La2PdAu3Ge4 (C222) / GGA-PBEsol / density of states within about 0.4 eV of the Fermi level 0.419 states/eV per atom
Ca2Pt3Sb (R-3m), Ca_Sb (q = 0) center, 24-atom host supercell / MS1 / density of states within about 0.4 eV of the Fermi level 0.481 states/eV per atom